| formula | system | theory | remark | result |
|---|---|---|---|---|
| initially adsorbate-free CoSi2(111) with an outermost Si-Co-Si trilayer, bearing 0.9 adsorbed Br atoms per nm² | 1.10 nm² cell | r2SCAN+rVV10 | - | mean Bader charge (added Br bonded to 1 Co and 1 Si) -0.54 e; mean Br-Co bond length (added Br bonded to 1 Co and 1 Si) 2.508 Å; mean Br-Si bond length (added Br bonded to 1 Co and 1 Si) 2.353 Å |
| bare hexagonal La2O3(0001) after exchange of 7.5 O/nm², each for 2 Cl | 1.20 nm² cell | r2SCAN+rVV10 | a rebuilt layer, which a real surface needn't reach | mean Bader charge (added Cl bonded to 4 La, with at least one of those over 0.6 Å above it) -0.77 e; mean Cl-La bond length (added Cl bonded to 4 La, with at least one of those over 0.6 Å above it) 3.091 Å |
| ZrN(100) + 1.2 F/nm² (adsorbed on the bare surface) | 0.84 nm² cell | r2SCAN+rVV10 | - | mean Bader charge (added F bonded to 1 Zr) -0.76 e; mean F-Zr bond length (added F bonded to 1 Zr) 1.963 Å |
| F-adsorbed Au(111) (θ = 6.9 F/nm², initially adsorbate-free surface) | 0.87 nm² cell | r2SCAN+rVV10 | a rebuilt layer, which a real surface needn't reach | mean Bader charge (added F bonded to 2 Au) -0.60 e; mean F-Au bond length (added F bonded to 2 Au) 2.184 Å |
| initially bare Ta(110), after adsorbing 9.8 O per nm² | 0.92 nm² cell | r2SCAN+rVV10 | - | mean Bader charge (added O bonded to 3 Ta) -1.24 e; mean O-Ta bond length (added O bonded to 3 Ta) 2.051 Å |
| initially bare monoclinic WO3 (001) surface after exchanging 2.8 O nm⁻² for 2 Cl apiece | 1.08 nm² cell | r2SCAN+rVV10 | - | mean Bader charge (added Cl bonded to 1 W) -0.47 e; mean Cl-W bond length (added Cl bonded to 1 W) 2.310 Å |
| hydroxylated, reconstructed SrO-terminated (001) surface of tetragonal SrTiO3, with OH bridging two Sr and lattice OH, after replacing 5.0 OH per nm² by F | 1.21 nm² cell | r2SCAN+rVV10 | - | mean Bader charge (added F bonded to 2 Sr) -0.85 e; mean F-Sr bond length (added F bonded to 2 Sr) 2.385 Å |
| GaAs(110) + 0.7 O/nm² (adsorbed on the bare surface) | 1.35 nm² cell | r2SCAN+rVV10 | a rebuilt layer, which a real surface needn't reach | mean Bader charge (added O bonded to 3 Ga) -1.28 e; mean O-Ga bond length (added O bonded to 3 Ga) 1.972 Å |